DFT results

Calculations on SiCl3OCH3(a) → SiCl2OCH3(a) + Cl(a) on the Si-terminated (10-12) face of NbSi2 with r2SCAN+rVV10//rev-vdW-DF2 (remark: the same calculation in rev-vdW-DF2 missed its lab check; DFT didn't follow the whole path) yield a reaction barrier measured from the adsorbed reactant of 0.53 eV and an apparent activation energy relative to the gas-phase reactant of 0.03 eV.
Calculations on a single Si vacancy at the Si-terminated OsSi(111) surface (CsCl type) (unreconstructed surface, lowest-energy termination) with RPBE (remark: the same calculation in r2SCAN missed its lab check on pure metals' adatoms; this ideal face wouldn't be stable in equilibrium) yield a migration barrier of 0.42 eV and a diffusion activation energy Q = E_f + Em, stoichiometric crystal at 300 °C of 2.10 eV.
Calculations on the (10-15)[1-210] symmetric tilt grain boundary in hcp Re with PBEsol + Landauer transport (remark: the same calculation in r2SCAN missed its lab check; may depend on the cell's size) yield a Sharvin-corrected specific resistance of 1.08 fΩ m², a mean electron reflection probability of 61.4 % and a Landauer conductance per unit cross-sectional area of 0.5677 ×10¹⁵ S/m².
Calculations on SrTiO3 perovskite ((111) film at +1% biaxial strain, space group Cc, pseudocubic axes a ≤ b ≤ c, single domain at 0 K and fixed strain) with r2SCAN+rVV10 with PBEsol's Born charges and ε∞ (remark: this method missed its lab check; functionals disagree on how polar it is; seems to include a switch that may be irreversible; the cell is polar, so this may be a frozen ferroelectric's response; omits the quantum motion that keeps real SrTiO3 non-polar) yield a large-signal out-of-plane permittivity over ±1 MV/cm of 337, a polarisation response to a 1 MV/cm field normal to the film, in the less polarisable sense of 24.07 μC/cm² and an out-of-plane energy storage density at 1 MV/cm (stiffer polarity) of 6.64 J/cm³.